First-principles data

r2SCAN+rVV10 gives Cd$_3$Ag$_2$Cl$_8$ (C2/m, #12) a ΔE$_f$ of -1.18 eV atom⁻¹.
GGA-PBEsol predicts that AlZr$_4$N$_2$ (Cmcm, #63) has a ΔE$_f$ of -1.28 eV atom⁻¹.
r2SCAN+rVV10 gives SiTe$_3$ (Pnma, #62) a ΔE$_f$ of 0.01 eV atom⁻¹.
r2SCAN meta-GGA predicts that SnRh$_4$La$_2$Sb$_3$ (P$\bar{4}$m2, #115) has a ΔE$_f$ of -0.93 eV atom⁻¹.